{"compound": "α-quartz SiO2(0001) with 9.7 geminal silanols/nm² and 2.8 added HCl/nm²", "system": "one impact of a neutral 25 eV Ar atom, 0° incidence (along the normal), aimed 0.1 Å from the top Si atom, passing an H 1.2 Å above the top at 1.83 Å and another H 0.7 Å above the top at 1.46 Å, slab temperature 0 K", "method": "r2SCAN+rVV10 on r2SCAN geometries", "remark": "not checked against measurements; a longer run might end differently; one trajectory, not a mean", "lasting energy change (of the relaxed slab and whatever left it, at rest, over the untouched slab and the free projectile) [eV]": 3.85}
{"compound": "surface obtained by adding 13.5 F atoms per nm² to pristine Si(100) with tilted dimers in p(2×2) order", "system": "one impact of a neutral 25 eV Ne atom, normal incidence, impact parameter 0.72 Å to F (1.0 Å above the top) and 1.81 Å to Si (0.2 Å below the top), slab at 0 K", "method": "r2SCAN+rVV10 on r2SCAN geometries", "remark": "not checked against measurements; one trajectory, not a mean; too near zero to tell its sign", "lasting energy change (of the relaxed slab and whatever left it, at rest, over the untouched slab and the free projectile) [eV]": -0.06}